DFT results

formula & symmetry & system & experimental value & functional & remark & result \\
\hline
W$_4$S$_6$TeSe & #1 & - & - & GLLB-SC & - & calculated lowest direct band-gap energy E$_{dir}$ 1.936 eV \\
BeHg$_5$Te$_6$ & #156 & - & - & HSE & - & calculated lowest direct band-gap energy E$_{dir}$ 0.221 eV \\
SnGe$_5$SeTe$_5$ & #8 & +3% strain applied along the [001] axis & - & GGA-PBEsol & doubtful: the cells may differ in a second way, such as a distortion that only some of them made, so their differences needn't come from the stated change & calculated lowest direct band-gap energy E$_{dir}$ 0.448 eV \\
Cs$_3$Ag$_2$I & #123 & +3% strain applied along the [100] axis & - & TASK & - & calculated lowest direct band-gap energy E$_{dir}$ 2.303 eV \\
cubic BaTiO$_3$ & - & under 16 GPa & BaTiO3 (Pm-3m) at ambient pressure: band gap 3.41 eV (thermal gap from high-temperature equilibrium conductivity (above 600 C), conductivity minimum vs PO2) & B3LYP & - & calculated lowest direct band-gap energy E$_{dir}$ 3.735 eV \\
C8H8OS2 & P-1 & +1.5% biaxial strain in the (001) plane, other dimensions held & - & HISS & - & calculated lowest direct band-gap energy E$_{dir}$ 3.125 eV; direction-averaged hole mass m$_h$ (harmonic mean) 4.155 m_0 \\
Ba$_4$GaTaO$_8$ & #65 & - & - & HSE & - & calculated lowest direct band-gap energy E$_{dir}$ 4.863 eV; median optical transition energy 10.23 eV \\
CsKNa$_2$Mg$_4$P$_4$ & #107 & - & - & TASK & - & calculated lowest direct band-gap energy E$_{dir}$ 3.215 eV \\
Mg$_2$HgS$_2$Te & #119 & - & - & PBEsol+SOC & - & calculated lowest direct band-gap energy E$_{dir}$ 0.836 eV \\
ZrSeTe & #24 & +1% strain applied along the [010] axis & - & HSE & - & calculated lowest direct band-gap energy E$_{dir}$ 2.152 eV; median optical transition energy 4.677 eV; E$_{strain}$ 0.116 meV per atom; longitudinal stress in uniaxial tension (+) or compression (−) 0.121 GPa \\
KMgPO$_4$ & #14 & - & - & r²SCAN & - & calculated lowest direct band-gap energy E$_{dir}$ 5.430 eV \\
NaGaCl$_3$Br & #8 & - & - & DFT-LDA & - & calculated lowest direct band-gap energy E$_{dir}$ 3.687 eV \\